Simulation summary

Ta3W2Mo3 (space group #44), -0.5% biaxial strain in the (010) plane by r2SCAN => theoretical band gap 0.0 eV
NbVBr6 (space group #162), on the lattice of NbVI6 by HSE06+D3(BJ) => theoretical band gap 1.4 eV
ordered ZrPtSe2.5Te1.5 (space group #156), +1.2% biaxial strain in the (0001) plane by r2SCAN+D3(BJ) => theoretical band gap 0.0 eV
Fe6O (space group P-31m) by SCAN => theoretical band gap 0.0 eV
Sc6NiPt3Cu6 (space group #174) by HSE06 => theoretical band gap 0.0 eV
CsAlS2 (space group Immm), at 8 GPa by PBEsol => theoretical band gap 2.6 eV
GeSe3 (space group #11), +0.8% biaxial strain in the (001) plane by r2SCAN+rVV10 (remark: doubtful: the gap is so narrow that the bands may be crossed or inverted) => theoretical band gap 0.1 eV [expt.: GeSe3 (amorphous): optical gap 2.04 eV (film, evaporated, as-deposited, Tauc plot)]
MgAg2ZrSe4 (space group I-4) by PBEsol+SOC => theoretical band gap 1.6 eV